LaTa2Fe3 (101) surface in #123, thickness t = 11.6 Å by HSE06 (remark: doubtful: it includes the strain energy of another functional's geometry) → γ_surf 2.5 J m⁻²
RhCu5 (110) surface in #123, thickness t = 5.5 Å by PET-OMat-S (machine-learned potential) → γ_surf 1.7 J m⁻²
ScZr2Bi (110) surface in #63, thickness t = 8.3 Å by PBEsol → γ_surf 1.7 J m⁻²
ZrNb2N in P4/nmm, (100) surface, 6.6 Å film by r2SCAN → γ_surf 2.5 J m⁻²
plutonium diantimonide (PuSb2) in #64, (110) surface plane, thickness t = 4.3 Å by PET-OMat-S (machine-learned potential) → γ_surf 0.5 J m⁻²
Ca3AuSn3Ge2 (10-10) surface in #189, thickness t = 19.6 Å by rev-vdW-DF2 (remark: doubtful: it includes the strain energy of another functional's geometry) → γ_surf 0.6 J m⁻²
Sr2Cu in I4/mcm, (101) surface, 10.3 Å film by r2SCAN → γ_surf 0.4 J m⁻²
Cs2SnCl4Br2 (100) surface in #139, thickness t = 15.0 Å by PET-MAD-S 1.6 (machine-learned potential) → γ_surf 0.1 J m⁻²
NaIrS2 in P-3m1, (10-10) surface, 9.4 Å film by r2SCAN → γ_surf 0.9 J m⁻²
BaAgSbSe3 in P21/m, (110) surface, 11.3 Å film by optPBE-vdW (remark: doubtful: it includes the strain energy of another functional's geometry) → γ_surf 0.5 J m⁻²
Sn2HgBi2 (100) surface in #127, thickness t = 12.9 Å by MS0 (remark: doubtful: it includes the strain energy of another functional's geometry) → γ_surf 0.3 J m⁻²
Zr2Pd3NiAl2 in P3m1, (11-20) surface, 6.3 Å film by HSE06 (remark: doubtful: it includes the strain energy of another functional's geometry) → γ_surf 1.9 J m⁻²